With GGA-PBE, we obtain for NiFe2 (I4/mmm, tetragonal) (remark: doubtful) a spin polarisation near the Fermi level of -39.76 %.
With r²SCAN, we obtain for ordered Sr0.5Ca0.5RuO3 (P4/mmm, tetragonal) (at 4 gigapascals) a spin polarisation near the Fermi level of -75.73 %.
With GGA-PBEsol, we obtain for a two-dimensional crystal of CoSb2Te4 a spin polarisation near the Fermi level of 51.15 % and a largest spin moment on one atom of 0.916 μB.
Calculations on RuHfSnPbO6 (F-43m, cubic) with GGA-PBEsol (remark: doubtful: the average over energy may be far from the value at the Fermi level itself, and can even change the other way) yield a spin polarisation near the Fermi level of -72.02 %.